{"formula": "C14H32Br6P2Se", "sg": "P-1", "xc": "r2SCAN+rVV10", "me* at 17° from the ab-plane normal [m_0]": 1.1, "electron effective mass at 2° from the b axis [m_0]": 5.3, "electron effective mass along a direction 23° from [100] [m_0]": 24}
{"formula": "PaOCl", "sg": "C2/m, no. 12", "xc": "r2SCAN+rVV10", "electron effective mass along b [m_0]": 1.2, "electron effective mass me* along the a direction [m_0]": 9.4}
{"formula": "La2CdB10O19", "sg": "C2, no. 5", "xc": "r2SCAN", "electron effective mass along a direction 19° from [100] [m_0]": 40}
{"formula": "Rb2WI6", "sg": "I4/m", "xc": "r2SCAN+U+rVV10", "electron eff. mass (ab plane) [m_0]": 1.8}
{"formula": "M-Nb2O5", "sg": "I4/mmm", "measured": "Nb2O5 (phase not stated): electron mass 3 m_e (density-of-states)", "xc": "r2SCAN", "electron eff. mass (ab plane) [m_0]": 0.79, "electron effective mass along c [m_0]": 0.36}
{"formula": "La2CoO5", "sg": "P1, no. 1", "xc": "r2SCAN+U", "effective electron mass at 9° to the a* axis [m_0]": 0.60, "electron effective mass at 9° from the b axis [m_0]": 3.8, "electron effective mass along c [m_0]": 28}
{"formula": "Na3(HSO4)(SO4)", "sg": "P21/c", "xc": "r2SCAN", "electron effective mass me* along the a direction [m_0]": 0.55, "electron effective mass along b [m_0]": 0.57, "me* (⊥ ab) [m_0]": 0.59}
{"formula": "CsH3PO3F", "sg": "P21/c, no. 14", "xc": "r2SCAN+rVV10", "electron effective mass along b [m_0]": 0.95, "electron effective mass along a direction 14° from [100] [m_0]": 0.99, "me* at 14° from the ab-plane normal [m_0]": 1.6}
{"formula": "Cs4RbPu3O12", "sg": "I4/mmm, no. 139", "xc": "r2SCAN", "electron eff. mass (ab plane) [m_0]": 2.4, "electron effective mass along c [m_0]": 2.3}
{"formula": "KAgPaSe3", "sg": "Cmcm, no. 63", "xc": "r2SCAN+rVV10", "electron effective mass me* along the a direction [m_0]": 2.9, "electron effective mass along b [m_0]": 11, "electron effective mass along c [m_0]": 14}
{"formula": "H5As3O10", "sg": "P-1, no. 2", "xc": "r2SCAN+rVV10", "electron effective mass at 8° from [1−1−1] [m_0]": 0.49, "electron effective mass at 23° from [101] [m_0]": 0.57, "electron effective mass at 18° from [110] [m_0]": 0.59}
{"formula": "Na2DyHoTe4", "sg": "P2/m", "xc": "r2SCAN+rVV10", "electron effective mass along a direction 3° from [100] [m_0]": 0.39, "electron effective mass along b [m_0]": 0.40, "me* at 3° from the ab-plane normal [m_0]": 0.63}
{"formula": "SrTi11O20", "sg": "P-1, no. 2", "xc": "r2SCAN+U", "electron effective mass along b [m_0]": 5.0, "me* (⊥ ab) [m_0]": 34}
{"formula": "TeO3", "sg": "C2/m", "xc": "r2SCAN+rVV10", "electron effective mass along b [m_0]": 0.41, "electron effective mass me* along the a direction [m_0]": 0.41, "me* (⊥ ab) [m_0]": 0.65}
{"formula": "TlCuScF6", "sg": "C2", "xc": "r2SCAN", "electron effective mass at 4° from [101] [m_0]": 13}
{"formula": "CsY2InSe4", "sg": "P-6m2, no. 187", "xc": "r2SCAN+rVV10", "electron eff. mass (ab plane) [m_0]": 0.49, "electron effective mass along c [m_0]": 35}